1. Mo(110)-(2×1) with 0.5 ML of O in threefold hollow sites, surface Mo atom (bonded to 2 O and 10 Mo, and to S of the adsorbate; 1.1 Å below the adsorbate-free surface's top heavy atom) beside reacted HexSH (split into C6H13S (on Mo) and H (on Mo)), coverage 0.89 per nm²: r2SCAN+rVV10 (remark: other products may be lower) shortest bond length Mo-O 2.06 Å, longest bond length Mo-O 2.08 Å, shortest bond length Mo-Mo 2.70 Å, longest bond length Mo-Mo 3.18 Å, bond length Mo-S (to the adsorbate) 2.48 Å